DFT results

crystal; space group; system; functional; result
(100) TaAsP surface; C2/m, No. 12; 16.1 Å thin film; r2SCAN; "average distance from each atom to its closest neighbor 2.545 Å; film thickness (nucleus to nucleus) 14.49 Å; closest atom–atom distance 2.413 Å"
Ru; -; (001) thin film, t ≈ 10 Å, outermost Ru atoms replaced with Co; PBE; "average distance from each atom to its closest neighbor 2.546 Å; thickness d from the bottommost to the topmost atom 7.115 Å; nearest-neighbor distance between a substituted site and the rest of the film 2.510 Å"
(110) Co2FeSi surface; Fm-3m, No. 225; 3.9 Å thin film; PBEsol; "average distance from each atom to its closest neighbor 2.356 Å; film thickness (nucleus to nucleus) 2.165 Å; closest atom–atom distance 2.353 Å"
(010) CuAl3 surface; C2/m, No. 12; 8.3 Å thin film; PBEsol; "average distance from each atom to its closest neighbor 2.595 Å; film thickness (nucleus to nucleus) 6.894 Å; closest atom–atom distance 2.485 Å"
MgCdSSe; P3m1; (11-20) surface, 6.3 Å film; PBE; "average distance from each atom to its closest neighbor 2.487 Å; film thickness (nucleus to nucleus) 4.756 Å; closest atom–atom distance 2.390 Å"
MgCdZn3S5; R3m; (11-20) surface, 3.8 Å film; LDA; "average distance from each atom to its closest neighbor 2.250 Å; film thickness (nucleus to nucleus) 2.669 Å; closest atom–atom distance 2.202 Å"
ordered In0.5Ga0.5Se; Pm, No. 6; 2D slab, 1L; PBE+D3(BJ); "average distance from each atom to its closest neighbor 2.535 Å; thickness d from the bottommost to the topmost atom 5.331 Å; unit cell dimension a 3.897 Å; cell length b 6.773 Å"
(11-20) Cs2AgGaCl6 surface; P-3m1, No. 164; 7.4 Å thin film; PBE; "average distance from each atom to its closest neighbor 2.603 Å; film thickness (nucleus to nucleus) 6.886 Å; closest atom–atom distance 2.395 Å"
(11-20) TiClF surface; P63/mmc, No. 194; 4.0 Å thin film; LDA; "average distance from each atom to its closest neighbor 2.081 Å; film thickness (nucleus to nucleus) 3.199 Å; closest atom–atom distance 1.937 Å"
AgCrTe2; P-3m1; (11-20) surface, 8.3 Å film; PBEsol; "average distance from each atom to its closest neighbor 2.667 Å; film thickness (nucleus to nucleus) 6.626 Å; closest atom–atom distance 2.591 Å"
CaTe; -; (110) thin film, t ≈ 9 Å, outermost Ca atoms replaced with Mg; PBEsol; "average distance from each atom to its closest neighbor 2.906 Å; thickness d from the bottommost to the topmost atom 6.828 Å; nearest-neighbor distance between a substituted site and the rest of the film 2.801 Å"
(010) Sr2PbO4-type Cd2SnO4 surface; -; 14.9 Å thin film; PBEsol; "average distance from each atom to its closest neighbor 2.112 Å; film thickness (nucleus to nucleus) 13.63 Å; closest atom–atom distance 2.049 Å"
Sn2GeSe6; P-31m; sheet, 1 layer; PBE+D3(BJ); "average distance from each atom to its closest neighbor 2.620 Å; thickness d from the bottommost to the topmost atom 3.140 Å; unit cell dimension a 6.499 Å"
(110) CoPtNi surface; I4mm, No. 107; 9.3 Å thin film; PBEsol; "average distance from each atom to its closest neighbor 2.429 Å; film thickness (nucleus to nucleus) 7.498 Å; closest atom–atom distance 2.340 Å"
(110) RuCoSi2 surface; P4/mmm, No. 123; 4.1 Å thin film; PBEsol; "average distance from each atom to its closest neighbor 2.364 Å; film thickness (nucleus to nucleus) 2.021 Å; closest atom–atom distance 2.329 Å"
(10-10) Mg2Sc surface; P63/mmc, No. 194; 8.3 Å thin film; r2SCAN; "average distance from each atom to its closest neighbor 3.159 Å; film thickness (nucleus to nucleus) 6.320 Å; closest atom–atom distance 3.113 Å"
CuCrSe2; R3m; (11-20) surface, 7.3 Å film; LDA; "average distance from each atom to its closest neighbor 2.339 Å; film thickness (nucleus to nucleus) 5.885 Å; closest atom–atom distance 2.281 Å"
(10-10) MoRuP surface; P-62m, No. 189; 21.0 Å thin film; PBE; "average distance from each atom to its closest neighbor 2.354 Å; film thickness (nucleus to nucleus) 19.51 Å; closest atom–atom distance 2.245 Å"
(100) GaSb surface; I-4m2, No. 119; 13.9 Å thin film; PBE; "average distance from each atom to its closest neighbor 2.840 Å; film thickness (nucleus to nucleus) 11.30 Å; closest atom–atom distance 2.790 Å"
(001) face-centered cubic Al surface; -; 18.1 Å thin film; PBEsol; "average distance from each atom to its closest neighbor 2.814 Å; film thickness (nucleus to nucleus) 15.81 Å; closest atom–atom distance 2.805 Å"
CdZnO2; -; (11-20) film, about 8 Å thick (on the ordered crystal's own axes), with Hg for the outermost Cd; PBEsol; "average distance from each atom to its closest neighbor 1.973 Å; thickness d from the bottommost to the topmost atom 7.136 Å; nearest-neighbor distance between a substituted site and the rest of the film 2.031 Å"
(11-20) InAlNSb surface; P3m1, No. 156; 7.8 Å thin film; PBEsol; "average distance from each atom to its closest neighbor 2.103 Å; film thickness (nucleus to nucleus) 7.383 Å; closest atom–atom distance 1.800 Å"
4H-GaSe; -; 2D slab, number of layers: 4; r2SCAN+D3(BJ); "average distance from each atom to its closest neighbor 2.445 Å; thickness d from the bottommost to the topmost atom 28.87 Å; average layer-to-layer distance 8.041 Å"
(001) Fe2Co3 surface; C2/m, No. 12; 11.9 Å thin film; PBEsol; "average distance from each atom to its closest neighbor 2.394 Å; film thickness (nucleus to nucleus) 10.67 Å; closest atom–atom distance 2.313 Å"